Calculated properties

compound; system; theory; min. optical phonon freq. at Γ (imag. as negative) [1/cm]
CdCl4Mg; two-dimensional crystal; SevenNet-0 (machine-learned potential); 61.57